Simulation summary

Within derived from HSE06, and from the study of a defect (r²SCAN+rVV10, against HSE06's band edges, with one trapped carrier's self-interaction removed), In on Mg's site in Mg4CdTe5 (P3m1) is found to have an ionized In defect formation energy at EF = E_CBM of 1.56 eV.